Computed values

When In5Al3As8 (Cm) is calculated with GGA-PBEsol, the min. optical phonon freq. at Γ (imag. as negative) is 37.13 cm⁻¹.

We ran GGA-PBEsol on GeS2 (No. 122) (+2.4% uniaxial deformation along [110]) and found that its min. optical phonon freq. at Γ (imag. as negative) is 86.55 cm⁻¹.

We ran GGA-PBEsol on TiSiO4 (No. 65) (shear strain of +1.5% between the [010] and [001] directions) and found that its min. optical phonon freq. at Γ (imag. as negative) is 92.61 cm⁻¹, its average lattice thermal conductivity at 300 K is 24.88 W/(m·K) and its average κL at 300 K (isotopically pure) is 25.08 W/(m·K).

When NaAl2BiO6 (No. 146) (keeping the NaTi2BiO6 lattice) is calculated with r²SCAN, the min. optical phonon freq. at Γ (imag. as negative) is 133.7 cm⁻¹.

When Hf2ZrRh (No. 123) (ε = +1.6% along [110], all other strain components zero) is calculated with HSE, the min. optical phonon freq. at Γ (imag. as negative) is 71.62 cm⁻¹.

We ran GGA-PBEsol on Hf2MoPd (P4/mmm) and found that its min. optical phonon freq. at Γ (imag. as negative) is 82.21 cm⁻¹, its phonon resistivity ρph perpendicular to c at T = 300 K is 15.69 μΩ cm, its e-ph resistivity at 300 K (I ∥ c) is 20.32 μΩ cm, its λe-ph is 0.357 and its electronic MFP λe (T = 300 K) is 8.147 nm.

When Si5Sn (No. 156) is calculated with optPBE-vdW, the min. optical phonon freq. at Γ (imag. as negative) is 67.72 cm⁻¹.

We ran MACE-MPA-0 (machine-learned potential) on In3ScO6 (No. 148) and found that its min. optical phonon freq. at Γ (imag. as negative) is 90.23 cm⁻¹.

We ran LDA on RhCu2In (No. 123) and found that its min. optical phonon freq. at Γ (imag. as negative) is 128.7 cm⁻¹.

When Pd7Sn (No. 225) is calculated with r²SCAN, the min. optical phonon freq. at Γ (imag. as negative) is 70.56 cm⁻¹, the λe-ph is 0.206 and the electronic MFP λe (T = 300 K) is 7.119 nm.

When ordered Mg0.5Cd0.5Te0.5S0.5 (No. 6) is calculated with r²SCAN, the min. optical phonon freq. at Γ (imag. as negative) is 26.10 cm⁻¹.

When ordered K0.5Na0.5CaBr3 (No. 146) is calculated with GGA-PBEsol, the min. optical phonon freq. at Γ (imag. as negative) is 42.41 cm⁻¹, the one-third of the trace of the high-frequency dielectric tensor is 3.022, the direction-averaged n(0) is 1.738 and the optical anisotropy Δn (ne − no) is 0.003.

When Hf2ZrSSe5 (No. 8) (+2% (001) biaxial strain) is calculated with r2SCAN+D3(BJ), the min. optical phonon freq. at Γ (imag. as negative) is 55.87 cm⁻¹.

When CdSnO3 (Cmcm) (on the lattice of SrSnO3) is calculated with HSE, the min. optical phonon freq. at Γ (imag. as negative) is -35.97 cm⁻¹.

We ran GGA-PBEsol on CaMgZn2Al (I-4m2) (-0.75% biaxial strain in the (001) plane) and found that its min. optical phonon freq. at Γ (imag. as negative) is 106.5 cm⁻¹.

When RhPt2Zn (No. 65) (-4.5% (001) biaxial strain) is calculated with HSEsol, the min. optical phonon freq. at Γ (imag. as negative) is 83.44 cm⁻¹.